{"formula": "hexagonal hafnium molybdenum arsenide (HfMoAs)", "sg": "P6̄2m", "xc": "r²SCAN", "superconducting gap [meV]": 0.017, "London penetration depth [nm]": 95, "coherence length [nm]": 2900, "Sommerfeld coefficient with phonon enhancement [mJ/(K² mol of formula units)]": 3.6, "states of both spins at Fermi level [per eV per atom]": 0.38, "plasma energy [eV]": 2.4}
{"formula": "WC-type niobium nitride", "case": "electrons as charge carriers", "xc": "r2SCAN+SOC", "remark": "The undoped crystal's own electrons and holes change the coefficient by 10 μV/K or more up to 10²¹ per cm³ at 300 K, up to 10²¹ at 600 K and up to 10²¹ at 900 K, and the second set's often at heavier doping and lower temperature too. Those values, of which some even have their sign reversed, hang on the overlap, and on giving electrons and holes the same relaxation time. r2SCAN can close a real gap. HSE06 gives these bands no gap", "highest power factor over relaxation time (300 K) [×10¹⁰ W/(m K² s)]": 1.4, "highest power factor over relaxation time (600 K) [×10¹⁰ W/(m K² s)]": 2.9, "highest power factor over relaxation time (900 K) [×10¹⁰ W/(m K² s)]": 2.5}
{"formula": "triclinic As₂OS₂", "sg": "P1", "case": "evaluated at temperature T = 300 K", "xc": "r2SCAN+rVV10", "median speed (heat carriers along the worst direction) [km/s]": 0.92, "median lifetime (heat carriers along the worst direction) [ps]": 6.0}
{"formula": "TaN", "sg": "I41md", "xc": "r²SCAN", "rms displacement along one axis at 298 K (Ta) [Å]": 0.037, "rms displacement along one axis at 298 K (N) [Å]": 0.054}